Relaxed structures from a DFT study of the N vacancy at the threading edge (a-type) dislocation in GaN (P63mc)

They can include metastable forms and reference structures, such as a clean host or a free molecule. Learned potentials proposed many of the starting structures, and made any amorphous part.

The defect in the dipole's cell (Ga340N339, charge +3), relaxed in r2SCAN:
679
Lattice="27.1075 0 -0.0001 1.6682 27.6389 -0.0003 0 0 10.3674" pbc="T T T"
Ga 22.679 0.177 0.01
Ga 26.033 0.231 0.008
Ga 19.333 0.259 0.014
Ga 2.317 0.383 0.007
Ga 15.926 0.461 0.011
Ga 5.725 0.56 0.005
Ga 12.522 0.67 0.008
Ga 9.139 0.759 0.008
Ga 21.043 2.92 0.004
Ga 24.338 2.899 0.003
Ga 0.547 2.971 0.002
Ga 17.726 3.032 0.003
Ga 14.352 3.229 0.002
Ga 10.9 3.487 0.007
Ga 22.714 5.624 0
Ga 25.94 5.641 -0.001
Ga 21.202 8.405 0
Ga 24.326 8.37 0.001
Ga 27.453 8.434 0.001
Ga 18.116 8.535 -0.001
Ga 3.439 8.589 0.002
Ga 22.786 11.138 0.001
Ga 25.864 11.153 0.002
Ga 1.798 11.313 0.002
Ga 19.737 11.265 0.001
Ga 24.325 13.867 -0.001
Ga 21.289 13.971 -0.001
Ga 18.321 14.247 -0.001
Ga 3.219 14.276 0.001
Ga 6.191 14.536 -0.001
Ga 15.338 14.475 -0.001
Ga 1.615 17.022 0.004
Ga 16.914 17.216 0.008
Ga 4.618 17.25 0.005
Ga 7.685 17.392 0.002
Ga 10.784 17.434 0.001
Ga 13.874 17.374 0.005
Ga 21.712 19.666 0.021
Ga 26.95 19.754 0.017
Ga 18.604 19.943 0.025
Ga 2.917 19.959 0.006
Ga 6.045 20.103 0.006
Ga 15.508 20.095 0.014
Ga 9.205 20.181 0.005
Ga 12.368 20.179 0.007
Ga 24.462 22.329 0.049
Ga 27.956 22.55 0.011
Ga 4.213 22.736 0.01
Ga 17.301 22.769 0.026
Ga 7.525 22.871 0.007
Ga 10.797 22.924 0.008
Ga 14.052 22.889 0.012
Ga 22.657 25.101 0.03
Ga 26.061 25.117 0.015
Ga 2.38 25.295 0.013
Ga 19.169 25.363 0.026
Ga 5.775 25.468 0.009
Ga 15.798 25.536 0.016
Ga 9.146 25.62 0.008
Ga 12.463 25.647 0.01
Ga 20.433 22.689 0.133
N 5.302 5.908 1.945
N 9.733 6.593 1.945
N 21.204 8.418 1.947
N 24.324 8.379 1.947
N 27.447 8.444 1.948
N 3.432 8.604 1.948
N 18.119 8.556 1.945
N 6.472 8.786 1.943
N 15.097 8.765 1.938
N 12.213 9.093 1.895
N 9.261 9.324 1.866
N 22.791 11.16 1.939
N 25.855 11.173 1.94
N 1.782 11.335 1.942
N 19.755 11.297 1.941
N 16.765 11.524 1.94
N 4.785 11.553 1.941
N 13.808 11.777 1.925
N 7.696 11.887 1.917
N 10.808 11.969 1.908
N 24.322 13.89 1.927
N 21.317 14.012 1.933
N 27.318 14.048 1.934
N 3.19 14.312 1.945
N 18.351 14.288 1.944
N 15.364 14.505 1.939
N 6.164 14.565 1.936
N 9.24 14.681 1.931
N 12.339 14.669 1.931
N 22.873 16.687 1.919
N 25.751 16.733 1.923
N 19.955 17.038 1.939
N 1.582 17.053 1.949
N 4.593 17.274 1.946
N 7.674 17.405 1.943
N 10.788 17.445 1.943
N 13.893 17.393 1.945
N 21.84 19.751 1.949
N 2.883 19.965 1.949
N 22.676 0.141 1.976
N 19.337 0.214 1.98
N 26.02 0.186 1.973
N 2.308 0.338 1.97
N 15.945 0.407 1.976
N 5.721 0.515 1.97
N 12.534 0.629 1.978
N 9.139 0.73 1.982
N 0.542 2.942 1.965
N 21.043 2.895 1.966
N 24.335 2.875 1.965
N 17.728 3.002 1.968
N 3.903 3.086 1.966
N 14.355 3.194 1.97
N 7.339 3.312 1.964
N 10.901 3.45 1.985
N 22.712 5.617 1.957
N 25.939 5.633 1.956
N 2.063 5.734 1.956
N 19.485 5.684 1.957
N 16.24 5.831 1.959
N 12.954 6.065 1.962
N 16.943 17.245 1.95
N 26.827 19.761 1.962
N 18.66 19.962 1.965
N 6.03 20.101 1.952
N 15.537 20.103 1.96
N 9.203 20.178 1.953
N 12.378 20.179 1.955
N 24.357 22.218 2.023
N 20.752 22.495 2
N 27.914 22.498 1.98
N 4.196 22.703 1.968
N 17.376 22.727 1.983
N 7.518 22.849 1.965
N 10.8 22.907 1.965
N 14.074 22.868 1.971
N 22.649 25.053 1.997
N 26.036 25.054 1.985
N 2.362 25.243 1.974
N 19.222 25.271 1.985
N 5.765 25.427 1.969
N 15.824 25.49 1.979
N 9.141 25.59 1.972
N 12.472 25.618 1.975
Ga 22.684 2.005 2.599
Ga 26.005 2.043 2.597
Ga 19.364 2.079 2.599
Ga 2.253 2.176 2.599
Ga 5.637 2.333 2.61
Ga 15.998 2.26 2.6
Ga 12.581 2.49 2.602
Ga 9.146 2.607 2.611
Ga 21.081 4.743 2.595
Ga 24.329 4.721 2.595
Ga 0.472 4.784 2.596
Ga 3.716 4.916 2.602
Ga 17.821 4.85 2.593
Ga 14.523 5.039 2.589
Ga 11.117 5.326 2.592
Ga 19.614 7.523 2.594
Ga 22.751 7.453 2.594
Ga 25.905 7.469 2.595
Ga 1.937 7.57 2.598
Ga 5.03 7.733 2.606
Ga 16.523 7.667 2.593
Ga 13.502 7.873 2.587
Ga 8.103 8 2.628
Ga 10.667 8.244 2.551
Ga 21.232 10.242 2.594
Ga 24.326 10.199 2.594
Ga 27.42 10.268 2.595
Ga 3.358 10.437 2.594
Ga 18.184 10.391 2.592
Ga 15.192 10.608 2.586
Ga 6.369 10.654 2.587
Ga 12.243 10.894 2.577
Ga 9.276 11.059 2.567
Ga 22.786 12.959 2.595
Ga 25.865 12.972 2.597
Ga 19.746 13.115 2.592
Ga 1.788 13.154 2.592
Ga 4.771 13.397 2.589
Ga 16.776 13.363 2.589
Ga 13.798 13.595 2.586
Ga 7.733 13.684 2.587
Ga 10.789 13.758 2.584
Ga 24.327 15.648 2.597
Ga 21.276 15.797 2.584
Ga 27.356 15.834 2.589
Ga 3.185 16.146 2.597
Ga 18.356 16.12 2.597
Ga 15.362 16.331 2.594
Ga 6.178 16.383 2.592
Ga 9.243 16.495 2.59
Ga 12.324 16.482 2.591
Ga 1.487 18.878 2.597
Ga 20.053 18.858 2.596
Ga 4.521 19.1 2.596
Ga 17.023 19.071 2.606
Ga 7.643 19.23 2.593
Ga 13.925 19.217 2.598
Ga 10.789 19.269 2.594
Ga 22.428 21.538 2.614
Ga 26.293 21.552 2.63
Ga 2.592 21.776 2.603
Ga 18.947 21.761 2.65
Ga 5.906 21.927 2.596
Ga 15.666 21.929 2.609
Ga 9.174 22.009 2.596
Ga 12.419 22.01 2.599
Ga 24.352 24.162 2.606
Ga 27.813 24.35 2.599
Ga 20.881 24.374 2.631
Ga 4.117 24.535 2.6
Ga 17.456 24.571 2.614
Ga 7.49 24.686 2.599
Ga 10.808 24.747 2.6
Ga 14.111 24.711 2.604
Ga 22.666 26.949 2.606
Ga 26.025 26.937 2.602
Ga 2.316 27.089 2.6
Ga 19.264 27.136 2.609
Ga 5.72 27.261 2.602
Ga 15.857 27.343 2.604
Ga 9.139 27.44 2.602
Ga 12.484 27.475 2.601
Ga 6.804 4.983 2.715
Ga 22.797 18.357 2.687
Ga 25.849 18.396 2.705
N 24.329 4.732 4.549
N 0.471 4.799 4.549
N 3.725 4.939 4.55
N 17.83 4.858 4.55
N 6.961 5.114 4.536
N 19.622 7.518 4.538
N 22.754 7.456 4.54
N 25.905 7.472 4.54
N 1.935 7.566 4.54
N 5.021 7.718 4.537
N 16.54 7.651 4.533
N 13.534 7.847 4.521
N 8.092 7.888 4.538
N 10.703 8.225 4.463
N 21.23 10.239 4.533
N 24.327 10.203 4.534
N 27.425 10.265 4.534
N 3.365 10.421 4.533
N 18.179 10.374 4.532
N 6.377 10.619 4.532
N 15.188 10.586 4.527
N 12.245 10.881 4.503
N 9.283 11.055 4.478
N 22.781 12.967 4.529
N 25.873 12.979 4.53
N 1.802 13.141 4.529
N 19.734 13.104 4.528
N 16.764 13.343 4.532
N 4.785 13.376 4.533
N 13.788 13.582 4.523
N 7.746 13.669 4.518
N 10.787 13.748 4.512
N 24.333 15.67 4.509
N 21.272 15.805 4.508
N 27.361 15.839 4.517
N 3.189 16.13 4.54
N 18.354 16.104 4.54
N 15.358 16.319 4.537
N 6.187 16.37 4.532
N 9.246 16.488 4.529
N 12.322 16.474 4.53
N 22.895 18.452 4.548
N 20.053 18.845 4.524
N 1.481 18.867 4.53
N 4.523 19.092 4.542
N 7.644 19.228 4.542
N 13.93 19.214 4.546
N 10.791 19.27 4.542
N 22.684 2.016 4.561
N 19.364 2.092 4.562
N 26.005 2.063 4.558
N 2.253 2.207 4.557
N 16.002 2.28 4.562
N 5.651 2.378 4.566
N 12.581 2.517 4.571
N 9.139 2.638 4.581
N 21.084 4.751 4.55
N 14.54 5.046 4.55
N 11.145 5.329 4.562
N 25.741 18.488 4.568
N 17.029 19.067 4.551
N 22.41 21.493 4.584
N 26.272 21.519 4.597
N 2.57 21.775 4.568
N 19.004 21.772 4.602
N 5.897 21.939 4.557
N 15.691 21.938 4.569
N 9.174 22.021 4.555
N 12.429 22.02 4.558
N 24.349 24.181 4.577
N 20.881 24.367 4.59
N 27.806 24.374 4.566
N 4.109 24.56 4.562
N 17.471 24.587 4.576
N 7.489 24.711 4.562
N 14.119 24.728 4.567
N 10.812 24.765 4.562
N 22.662 26.956 4.574
N 26.026 26.955 4.569
N 2.315 27.119 4.562
N 19.266 27.149 4.572
N 5.72 27.294 4.562
N 15.86 27.365 4.57
N 9.14 27.469 4.568
N 12.484 27.497 4.569
Ga 9.28 9.295 5.134
Ga 22.679 0.181 5.195
Ga 26.033 0.232 5.192
Ga 19.329 0.259 5.196
Ga 2.318 0.384 5.191
Ga 15.933 0.451 5.195
Ga 5.725 0.559 5.189
Ga 12.525 0.667 5.192
Ga 9.14 0.758 5.192
Ga 21.042 2.92 5.187
Ga 24.338 2.9 5.187
Ga 0.547 2.971 5.185
Ga 17.725 3.031 5.186
Ga 3.909 3.12 5.181
Ga 14.354 3.226 5.185
Ga 7.337 3.379 5.181
Ga 10.901 3.486 5.19
Ga 22.714 5.624 5.183
Ga 25.94 5.641 5.183
Ga 2.067 5.739 5.18
Ga 19.487 5.69 5.181
Ga 16.246 5.836 5.176
Ga 5.337 5.904 5.166
Ga 12.975 6.076 5.172
Ga 9.779 6.663 5.181
Ga 21.202 8.405 5.184
Ga 24.326 8.37 5.185
Ga 27.453 8.432 5.185
Ga 18.116 8.535 5.182
Ga 3.441 8.586 5.186
Ga 6.499 8.743 5.182
Ga 15.1 8.739 5.179
Ga 12.212 9.069 5.157
Ga 22.785 11.136 5.187
Ga 25.865 11.149 5.188
Ga 1.804 11.303 5.186
Ga 19.737 11.265 5.184
Ga 4.808 11.518 5.18
Ga 16.745 11.489 5.18
Ga 13.793 11.751 5.173
Ga 7.722 11.855 5.173
Ga 10.804 11.945 5.167
Ga 24.325 13.855 5.195
Ga 21.285 13.97 5.187
Ga 27.356 14.003 5.191
Ga 18.317 14.244 5.186
Ga 3.225 14.271 5.185
Ga 6.194 14.536 5.183
Ga 15.338 14.475 5.182
Ga 12.325 14.648 5.179
Ga 9.248 14.663 5.177
Ga 22.832 16.592 5.18
Ga 25.807 16.629 5.207
Ga 1.63 17.014 5.198
Ga 19.91 16.992 5.199
Ga 4.627 17.25 5.19
Ga 16.914 17.216 5.193
Ga 7.689 17.392 5.185
Ga 10.786 17.434 5.184
Ga 13.876 17.375 5.188
Ga 21.602 19.759 5.18
Ga 27.043 19.777 5.204
Ga 18.613 19.94 5.205
Ga 2.935 19.955 5.196
Ga 6.051 20.103 5.19
Ga 15.515 20.098 5.197
Ga 9.208 20.181 5.188
Ga 12.372 20.179 5.19
Ga 24.412 22.356 5.233
Ga 20.76 22.548 5.232
Ga 27.959 22.566 5.209
Ga 4.214 22.737 5.196
Ga 17.361 22.759 5.211
Ga 7.526 22.872 5.191
Ga 10.801 22.924 5.191
Ga 14.066 22.888 5.196
Ga 22.644 25.115 5.211
Ga 26.061 25.119 5.203
Ga 2.381 25.297 5.197
Ga 19.202 25.322 5.209
Ga 5.775 25.468 5.193
Ga 15.81 25.527 5.199
Ga 9.147 25.62 5.192
Ga 12.466 25.645 5.193
Ga 24.305 19.258 5.456
N 9.261 9.323 7.05
N 0.543 2.944 7.149
N 21.043 2.896 7.15
N 24.335 2.876 7.149
N 3.904 3.087 7.15
N 7.34 3.312 7.148
N 22.712 5.617 7.14
N 25.939 5.633 7.14
N 2.064 5.734 7.14
N 19.485 5.684 7.141
N 16.239 5.83 7.142
N 5.303 5.907 7.129
N 12.954 6.064 7.146
N 9.732 6.592 7.129
N 21.204 8.415 7.13
N 24.325 8.377 7.131
N 27.448 8.442 7.131
N 3.434 8.6 7.132
N 18.117 8.551 7.129
N 6.473 8.784 7.127
N 15.097 8.764 7.122
N 12.212 9.092 7.078
N 22.79 11.156 7.123
N 25.856 11.169 7.124
N 1.788 11.326 7.127
N 19.749 11.286 7.123
N 4.787 11.55 7.125
N 16.762 11.521 7.124
N 13.806 11.775 7.109
N 7.698 11.886 7.101
N 10.808 11.968 7.091
N 24.324 13.886 7.118
N 21.297 13.986 7.116
N 27.338 14.028 7.123
N 3.198 14.305 7.128
N 18.343 14.281 7.129
N 15.359 14.503 7.122
N 6.169 14.562 7.119
N 9.241 14.68 7.114
N 12.338 14.668 7.114
N 22.826 16.583 7.071
N 25.804 16.652 7.106
N 1.604 17.047 7.14
N 19.937 17.033 7.143
N 16.931 17.244 7.134
N 4.608 17.272 7.13
N 7.679 17.404 7.127
N 10.788 17.445 7.126
N 13.888 17.392 7.129
N 21.6 19.752 7.098
N 27.046 19.77 7.122
N 2.943 19.964 7.136
N 18.6 19.962 7.146
N 6.051 20.104 7.135
N 15.515 20.104 7.142
N 9.208 20.18 7.135
N 12.373 20.181 7.138
N 7.522 22.852 7.148
N 10.802 22.909 7.149
N 22.677 0.145 7.161
N 19.337 0.219 7.163
N 26.023 0.192 7.157
N 2.31 0.341 7.153
N 15.945 0.408 7.16
N 5.723 0.516 7.154
N 12.534 0.63 7.162
N 9.139 0.73 7.166
N 17.728 3.002 7.151
N 14.355 3.193 7.154
N 10.902 3.45 7.168
N 24.382 22.285 7.169
N 20.797 22.491 7.212
N 27.947 22.522 7.163
N 4.208 22.709 7.151
N 17.378 22.732 7.166
N 14.074 22.87 7.154
N 22.65 25.067 7.182
N 26.045 25.069 7.171
N 2.367 25.251 7.158
N 19.225 25.27 7.174
N 5.768 25.431 7.153
N 15.825 25.491 7.163
N 9.142 25.592 7.156
N 12.472 25.619 7.159
N 24.29 19.341 7.292
Ga 10.667 8.243 7.735
Ga 22.711 18.329 7.691
Ga 25.883 18.411 7.74
Ga 22.483 21.465 7.719
Ga 22.684 2.006 7.782
Ga 26.006 2.046 7.781
Ga 19.363 2.081 7.782
Ga 2.254 2.178 7.783
Ga 5.638 2.333 7.794
Ga 15.998 2.26 7.782
Ga 12.581 2.491 7.785
Ga 9.147 2.608 7.794
Ga 21.08 4.744 7.778
Ga 24.329 4.722 7.778
Ga 0.473 4.785 7.78
Ga 3.716 4.917 7.786
Ga 17.821 4.85 7.776
Ga 14.523 5.039 7.772
Ga 11.117 5.326 7.775
Ga 19.614 7.522 7.778
Ga 22.751 7.453 7.778
Ga 25.905 7.469 7.779
Ga 1.938 7.569 7.782
Ga 5.031 7.731 7.79
Ga 16.522 7.664 7.776
Ga 13.502 7.872 7.771
Ga 8.104 7.999 7.811
Ga 21.231 10.24 7.778
Ga 24.327 10.199 7.778
Ga 27.421 10.266 7.78
Ga 3.362 10.432 7.779
Ga 18.18 10.385 7.776
Ga 15.189 10.607 7.769
Ga 6.371 10.652 7.771
Ga 12.243 10.893 7.761
Ga 9.277 11.057 7.75
Ga 22.783 12.959 7.777
Ga 25.869 12.972 7.779
Ga 1.798 13.143 7.78
Ga 19.735 13.101 7.777
Ga 4.776 13.394 7.773
Ga 16.77 13.359 7.773
Ga 13.795 13.594 7.77
Ga 7.736 13.682 7.771
Ga 10.789 13.757 7.768
Ga 24.326 15.66 7.789
Ga 21.259 15.771 7.786
Ga 27.374 15.818 7.793
Ga 3.197 16.141 7.779
Ga 18.345 16.116 7.779
Ga 15.355 16.329 7.778
Ga 6.186 16.379 7.777
Ga 9.245 16.494 7.774
Ga 12.322 16.48 7.775
Ga 1.534 18.887 7.802
Ga 20.01 18.881 7.801
Ga 4.55 19.099 7.782
Ga 16.998 19.075 7.788
Ga 7.654 19.229 7.778
Ga 13.916 19.217 7.781
Ga 10.789 19.269 7.778
Ga 26.347 21.526 7.767
Ga 2.61 21.772 7.78
Ga 18.976 21.769 7.77
Ga 5.913 21.928 7.779
Ga 15.669 21.93 7.781
Ga 9.177 22.01 7.779
Ga 12.42 22.011 7.78
Ga 24.356 24.171 7.79
Ga 20.884 24.35 7.787
Ga 27.819 24.361 7.789
Ga 4.12 24.539 7.784
Ga 17.46 24.572 7.79
Ga 7.491 24.688 7.782
Ga 10.809 24.749 7.783
Ga 14.112 24.712 7.786
Ga 22.664 26.95 7.79
Ga 26.028 26.944 7.785
Ga 2.319 27.094 7.785
Ga 19.266 27.133 7.782
Ga 5.721 27.263 7.786
Ga 15.858 27.343 7.785
Ga 9.139 27.441 7.785
Ga 12.484 27.476 7.784
Ga 6.805 4.983 7.899
Ga 24.185 19.648 9.359
N 10.703 8.225 9.647
N 22.818 18.359 9.61
N 22.967 21.167 9.645
N 22.683 2.014 9.745
N 19.365 2.092 9.746
N 26.006 2.063 9.742
N 2.253 2.207 9.741
N 16.001 2.285 9.745
N 24.329 4.731 9.733
N 0.471 4.799 9.733
N 21.084 4.751 9.734
N 3.725 4.939 9.733
N 17.83 4.858 9.734
N 14.539 5.048 9.734
N 6.96 5.115 9.72
N 11.145 5.33 9.746
N 19.622 7.518 9.722
N 22.754 7.456 9.724
N 25.905 7.473 9.724
N 1.935 7.567 9.724
N 5.02 7.719 9.722
N 16.54 7.651 9.717
N 13.534 7.848 9.704
N 8.092 7.889 9.722
N 21.23 10.238 9.718
N 24.328 10.202 9.718
N 27.424 10.266 9.719
N 3.361 10.426 9.719
N 18.179 10.373 9.716
N 6.375 10.62 9.716
N 15.188 10.586 9.711
N 12.245 10.881 9.687
N 9.282 11.056 9.662
N 22.782 12.966 9.712
N 25.871 12.98 9.713
N 19.733 13.101 9.715
N 1.789 13.155 9.718
N 16.765 13.345 9.717
N 4.78 13.378 9.718
N 13.788 13.582 9.707
N 7.744 13.669 9.702
N 10.786 13.748 9.696
N 24.33 15.675 9.709
N 21.277 15.793 9.716
N 27.318 15.876 9.725
N 3.179 16.133 9.724
N 18.354 16.11 9.723
N 15.357 16.319 9.721
N 6.182 16.37 9.718
N 9.243 16.488 9.714
N 12.32 16.473 9.715
N 25.691 18.551 9.671
N 4.515 19.093 9.732
N 17.024 19.068 9.74
N 7.641 19.228 9.727
N 13.925 19.213 9.731
N 10.788 19.269 9.727
N 2.577 21.779 9.748
N 5.897 21.939 9.741
N 15.668 21.935 9.746
N 9.172 22.02 9.738
N 12.422 22.019 9.74
N 4.11 24.561 9.747
N 7.489 24.711 9.746
N 10.811 24.766 9.746
N 2.315 27.119 9.747
N 19.264 27.164 9.75
N 5.721 27.295 9.746
N 5.651 2.379 9.75
N 12.58 2.519 9.755
N 9.139 2.639 9.765
N 1.453 18.88 9.752
N 20.06 18.888 9.754
N 26.293 21.525 9.754
N 18.936 21.774 9.752
N 24.357 24.172 9.776
N 20.879 24.362 9.766
N 27.808 24.371 9.756
N 17.46 24.592 9.76
N 14.114 24.729 9.751
N 22.659 26.945 9.761
N 26.027 26.956 9.754
N 15.857 27.37 9.753
N 9.139 27.469 9.752
N 12.483 27.499 9.753
Ga 5.336 5.905 10.35
Ga 12.211 9.07 10.341
Ga 9.28 9.296 10.318
Ga 22.843 16.644 10.348
Ga 3.908 3.12 10.364
Ga 7.336 3.379 10.366
Ga 2.067 5.74 10.363
Ga 19.487 5.69 10.365
Ga 16.246 5.836 10.36
Ga 12.975 6.077 10.356
Ga 9.779 6.664 10.365
Ga 6.498 8.744 10.366
Ga 15.1 8.739 10.363
Ga 4.806 11.52 10.364
Ga 16.746 11.491 10.364
Ga 13.792 11.751 10.357
Ga 7.721 11.855 10.357
Ga 10.803 11.945 10.351
Ga 27.337 14.031 10.366
Ga 12.324 14.648 10.363
Ga 9.247 14.663 10.361
Ga 25.751 16.752 10.351
Ga 19.919 16.998 10.36
